DFT results

r²SCAN+D3(BJ) gives a (001) slab of BeRbF3 (space group #19) (t_film = 6.3 Å) an electron affinity (EA) of 0.37 eV.